Calculated properties

crystal & symmetry & system & functional & remark & result \\
\hline
beta-Ga2O3 & #12 & V(O)-C(O) associate, most stable configuration of each charge state & DD-r2SCAN & not checked against measurements & defect relaxation volume in charge state -2 at EF = E_VBM 8.6 Å3; relaxation volume for q = -2, EF at the CBM -5.7 Å3; slope of defect formation energy vs. (001) biaxial tensile strain, charge state -2, Fermi level at VBM -133 meV/%; dE_f/dε (uniaxial stress ∥ [100], tensile ε > 0, q = -2, EF = E_VBM) -110 meV/% \\
bixbyite In2O3 & #206 & Ca(In) defect, most stable configuration of each charge state & DFT-r2SCAN & not checked against measurements & defect relaxation volume in charge state -1 at EF = E_VBM 5.2 Å3; relaxation volume for q = -1, EF at the CBM -0.2 Å3; slope of defect formation energy vs. (001) biaxial tensile strain, charge state -1, Fermi level at VBM -55 meV/%; lowest slope of formation energy vs. tensile strain among defect orientations, uniaxial stress along [110], charge -1, Fermi level at the valence band maximum -23 meV/%; strain coefficient of the formation energy (tension positive) for uniaxial loading along [110] with free lateral relaxation, most positive over orientations, charge -1, Fermi level at EV -14 meV/% \\
baddeleyite-type HfO2 & - & H(i)-N(O) associate, most stable configuration of each charge state & DFT-r2SCAN & the pair may not be bound; not checked against measurements & defect relaxation volume in charge state -2 at EF = E_VBM 7.6 Å3; relaxation volume for q = -2, EF at the CBM 5.9 Å3; slope of defect formation energy vs. (001) biaxial tensile strain, charge state -2, Fermi level at VBM -135 meV/%; dE_f/dε (uniaxial stress ∥ [100], tensile ε > 0, q = -2, EF = E_VBM) -145 meV/% \\
CoSi2 & #225 & Sb(Co) defect & DFT-r2SCAN & - & defect relaxation volume (192-site supercell) 21.2 Å3; separation between the defect atom and its nearest Si neighbour 2.64 Å; QTAIM charge of the Sb defect atom -0.63 e \\
wurtzite AlN & P63mc & Hf on Al's site next to a vacancy of Al, in the lowest form on its migration path & DFT-HSE06 & a rival form or path lies close; not checked against measurements & defect relaxation volume in charge state -2 at EF = E_VBM 10.2 Å3; relaxation volume for q = -2, EF at the CBM -3.8 Å3 \\
zinc-blende GaAs & - & Co(Ga) defect, most stable configuration of each charge state & DD-r2SCAN & - & defect relaxation volume in charge state -1 at EF = E_VBM -3.2 Å3; relaxation volume for q = -1, EF at the CBM -21.3 Å3; slope of defect formation energy vs. (001) biaxial tensile strain, charge state -1, Fermi level at VBM 17 meV/%; dE_f/dε (uniaxial stress ∥ [110], tensile ε > 0, q = -1, EF = E_VBM) 8 meV/% \\
IrAl & #221 & V(Ir) defect & DFT-r2SCAN & - & defect relaxation volume (216-site supercell) -6.2 Å3; shortest vacancy–Al distance 2.45 Å \\
hexagonal La2O3 & #164 & Y(La) defect, most stable configuration of each charge state & DFT-HSE06 & not checked against measurements & V_rel (q = 0) -7.0 Å3; slope of the defect formation energy versus biaxial strain in the (001) plane (tensile positive) for charge state 0 74 meV/%; slope of defect formation energy vs. axial tensile strain, uniaxial stress in the [100] direction, q = 0 13 meV/% \\
cubic BN & - & H(i)-C(N) associate, most stable configuration of each charge state & DFT-HSE06 & not checked against measurements & V_rel (q = 0) 3.8 Å3; lowest (most negative or least positive) strain derivative of the formation energy among defect orientations, (001) biaxial tension, q = 0 -181 meV/%; (dE_f/dε_∥)_max over orientations, (001) biaxial strain, tension positive, q = 0 -133 meV/%; strain derivative of the defect formation energy for uniaxial stress along [110] (tensile strain positive), charge state 0, minimum over defect orientations -112 meV/%; strain sensitivity of the defect formation energy under [110] uniaxial tensile stress, signed maximum over orientations (q = 0) -67 meV/% \\
HfZrO4 & Pc & C on O's site next to Si on Hf's site, an ordered alloy, in its lowest form at each charge & DD-r2SCAN & not checked against measurements & defect relaxation volume in charge state +2 at EF = E_VBM -2.4 Å3; relaxation volume for q = +2, EF at the CBM 2.0 Å3; slope of defect formation energy vs. (001) biaxial tensile strain, charge state +2, Fermi level at VBM 151 meV/%; dE_f/dε (uniaxial stress ∥ [100], tensile ε > 0, q = +2, EF = E_VBM) -10 meV/% \\
C & #227 & V(C)-Al(C) associate, most stable configuration of each charge state & DFT-HSE06 & - & defect relaxation volume in charge state -1 at EF = E_VBM 4.8 Å3; relaxation volume for q = -1, EF at the CBM 3.9 Å3; slope of defect formation energy vs. (001) biaxial tensile strain, charge state -1, Fermi level at VBM -246 meV/%; lowest slope of formation energy vs. tensile strain among defect orientations, uniaxial stress along [110], charge -1, Fermi level at the valence band maximum -245 meV/%; strain coefficient of the formation energy (tension positive) for uniaxial loading along [110] with free lateral relaxation, most positive over orientations, charge -1, Fermi level at EV 1 meV/% \\
alpha-quartz SiO2 & P3221 & F on O's site, in its lowest form at each charge & DFT-HSE06 & not checked against measurements & defect relaxation volume in charge state -1 at EF = E_VBM -2.3 Å3; relaxation volume for q = -1, EF at the CBM -19.1 Å3; slope of defect formation energy vs. (001) biaxial tensile strain, charge state -1, Fermi level at VBM -1 meV/%; lowest slope of formation energy vs. tensile strain among defect orientations, uniaxial stress along [100], charge -1, Fermi level at the valence band maximum -14 meV/%; strain coefficient of the formation energy (tension positive) for uniaxial loading along [100] with free lateral relaxation, most positive over orientations, charge -1, Fermi level at EV 9 meV/% \\
fcc Pt & - & Ir(Pt) defect & DFT-PBEsol & this method missed its lab check & relaxation volume -1.0 Å3; strain derivative of the formation energy under tensile biaxial strain in the (111) plane 14 meV/%; formation energy change per unit tensile strain under [100] uniaxial stress 3 meV/% \\
Ti2N & #136 & bound H–vacancy pair, with the vacancy on the N site,, H coordinated by 6 Ti & DFT-r2SCAN & rough, from a coarse k-mesh & relaxation volume 0.4 Å3 \\
Al3Ni & #62 & Ni(Al) defect, Al 8d site & DFT-r2SCAN & - & defect relaxation volume (192-site supercell) -5.2 Å3; separation between the defect atom and its nearest Ni neighbour 2.50 Å; Δr(Ni), displacement of the defect atom from the site centre 0.13 Å; QTAIM charge of the Ni defect atom -1.07 e \\
Au & Fm-3m & P on Au's site & DFT-r2SCAN & - & defect relaxation volume (216-site supercell) 2.3 Å3; separation between the defect atom and its nearest Au neighbour 2.55 Å; Δr(P), displacement of the defect atom from the site centre 0.62 Å; QTAIM charge of the P defect atom 0.08 e \\
rock-salt MgO & - & Ga(i) defect, in the lowest-lying minimum on its diffusion path & DFT-PBEsol & a rival form or path lies close; not checked against measurements & defect relaxation volume in charge state +3 at EF = E_VBM 31.5 Å3; relaxation volume for q = +3, EF at the CBM 60.8 Å3 \\
PtSi & #62 & Pt(i) defect & DFT-PBEsol & the crystal distorts easily, so it may depend on the cell; may depend on the cell's size & defect relaxation volume (192-site supercell) 21.8 Å3; separation between the defect atom and its nearest Si neighbour 2.30 Å; QTAIM charge of the Pt defect atom -1.54 e \\
3C-SiC & - & Al(i) defect, in the lowest-lying minimum on its diffusion path & DFT-PBEsol & not checked against measurements & defect relaxation volume in charge state +3 at EF = E_VBM 11.7 Å3; relaxation volume for q = +3, EF at the CBM 9.8 Å3 \\
zinc-blende GaP & - & V(P)-V(Ga) associate, most stable configuration of each charge state & DD-r2SCAN & not checked against measurements & defect relaxation volume in charge state +1 at EF = E_VBM 4.4 Å3; relaxation volume for q = +1, EF at the CBM 1.6 Å3; biaxial strain coefficient of the defect formation energy ((001) plane, tensile positive), lowest value over all orientations, charge state +1, Fermi energy at the valence-band edge -66 meV/%; biaxial strain coefficient of the defect formation energy ((001) plane, tensile positive), highest value over all orientations, charge state +1, Fermi energy at the valence-band edge -10 meV/%; lowest slope of formation energy vs. tensile strain among defect orientations, uniaxial stress along [110], charge +1, Fermi level at the valence band maximum -57 meV/%; strain coefficient of the formation energy (tension positive) for uniaxial loading along [110] with free lateral relaxation, most positive over orientations, charge +1, Fermi level at EV 1 meV/% \\
rock-salt TaC & - & Si(Ta) defect & DFT-PBEsol & not checked against measurements & relaxation volume -3.3 Å3; strain derivative of the formation energy under tensile biaxial strain in the (001) plane 119 meV/%; formation energy change per unit tensile strain under [100] uniaxial stress 51 meV/% \\
Ru & #225 & As_Ru at the (111) intrinsic stacking fault & r2SCAN (VASP) & - & relaxation volume at a bulk-like site far from the fault plane 1.8 Å3 \\
diamond cubic Si & - & Te(Si) defect, most stable configuration of each charge state & DD-r2SCAN & - & V_rel (q = 0) 10.9 Å3; slope of the defect formation energy versus biaxial strain in the (001) plane (tensile positive) for charge state 0 -85 meV/%; slope of defect formation energy vs. axial tensile strain, uniaxial stress in the [110] direction, q = 0 -40 meV/% \\
Cu & Fm-3m & interstitial C, in the lowest form on its migration path & DFT-r2SCAN & the same calculation in PBEsol missed its lab check & relaxation volume 9.4 Å3 \\